Computed values

| formula | space group | case | theory | remark | result | experimental value |
|---|---|---|---|---|---|---|
| trigonal SrBi₂O₆ | P-31m, #162 | - | G0W0 from r2SCAN (with r2SCAN's spin-orbit coupling added) | - | computed ΔE_g (direct minus fundamental, SOC-corrected G0W0) 0.21 eV | - |
| calcite-type ScBO₃ | R-3c, #167 | - | r2SCAN0 | - | computed minimum direct band gap 7.52 eV; calculated density 3.49 g/cm³; energy relative to the most stable decomposition products -20 meV atom⁻¹ | density = 3.45 g/cm³ (calcite type) |
| orthorhombic V₂O₅ | Pnma, #62 | - | BSE on r2SCAN | - | linear dichroism at the O 1s absorption edge 2.40 Mb; Bethe-Salpeter exciton binding energy E_b of the first O 1s absorption peak 1.2 eV | - |
| tetragonal Ag₂AlBSe₄ | I-4, #82 | - | r2SCAN+rVV10 | - | formation energy -0.41 eV per atom | - |
| LiMn2Al8 | Cm | - | DFT-r2SCAN | - | largest atom-resolved magnetic moment 2.55 Bohr magnetons; μ_0M 0.00 T; absolute spin polarisation at the Fermi level 0.00 %; ferromagnetic stabilization energy relative to the lowest competing magnetic order -62 meV per magnetic atom | - |
| Sr9Bi3N2 | P-3m1 | - | r2SCAN+rVV10 | - | second-highest principal plasma energy divided by the highest 1; α_sol (flat surface) 69 %; visible light transmittance of a film 200 nm thick 12 %; Q_LSP (−ε′/ε″) at 555 nm 0.00; R at 555 nm 27 %; reflectance difference between polarizations at 555 nm 0 points | - |
| monoclinic Mg₂CdTe₃ | Cc, #9 | - | Boltzmann equation in r2SCAN+rVV10 | - | maximum-to-minimum directional phonon thermal conductivity ratio at 300 K from vdW-corrected r²SCAN 1.11; κ_lat along the lowest-conductivity axis (T = 300 K, r2SCAN+rVV10) 4.32 W/mK; r2SCAN+vdW average phonon linewidth-to-frequency ratio at 300 K 1.2 %; r2SCAN BTE lattice thermal conductivity at 300 K, averaged over x, y and z 4.50 W/mK | - |
| orthorhombic C₄N₆ (100) surface | Cmce, #64 | - | DFT-r2SCAN | - | valence band maximum below the vacuum level 7.28 eV | - |
| tetragonal Tm₂Hg | I4/mmm, #139 | - | r2SCAN+rVV10 | 4f moments left out | net spin moment 0.41 Bohr magnetons per atom | - |
| monoclinic Ca₂TiRuO₆ | P2₁/c, #14 | - | Meep, on r2SCAN | - | 365 nm extinction ratio as a wire-grid polarizer 12.3 dB; optical transmission through the wire-grid polarizer (WGP) at 365 nm 71 % | - |
| tetragonal ordered Ga₀.₅Al₀.₅P | P-4m2, #115 | temperature: 300, grain: 20 | DFT-PBEsol | - | lattice thermal conductivity κ_l parallel to c at T = 300 K from Boltzmann transport calculations with the PBEsol functional 39.60 W/mK | - |
| orthorhombic Sc₂SeO₆ | P2₁2₁2₁, #19 | - | DD-RSH-CAM with spin-orbit coupling | - | offset of the lowest direct gap above the band gap calculated with DD-RSH-CAM 0.00 eV | - |
| orthorhombic TaFeGe | Pnma, #62 | - | DFT-r2SCAN | - | calculated density 11.79 g/cm³; energy relative to the most stable decomposition products -19 meV atom⁻¹; atomisation energy per atom 5.78 eV per atom; density of states at the Fermi level 0.44 per eV per atom | - |
| hexagonal Sr₇Au₃ | P6₃mc, #186 | - | r2SCAN, with independent particles | - | film extinction coefficient at 365 nm 1.33; film refractive index at 365 nm 0.56 | - |
| rhombohedral SnP₂Se₃S₃ | R3, #146 | - | strained cells' stresses (r2SCAN+rVV10) | - | longitudinal elastic modulus (AMSET input) 44 GPa | - |
| monoclinic ordered Ba₀.₂₅Sr₀.₇₅ZrO₃ (010) surface | Pm, #6 | - | DFT-r2SCAN | - | E_surf 1.17 J/m² | - |